Formula & Space group & Case & Method & Cell volume per atom [Å3/atom] \\
\hline
PtCo4Pd & P3m1 & - & r²SCAN & 12.5 \\
Al2PbZrO6 & R3 & R3 order with 50% unlike pairs & r²SCAN & 11.4 \\
rhombohedral Br1 Cl2 Rb1 & R$\bar{3}$m, rhombohedral & -2% biaxial strain in the (0001) plane & HSE06 & 31.2 \\
BaSrTiRuO6 & F-43m & - & PET-OMat-S (machine-learned potential) & 12.7 \\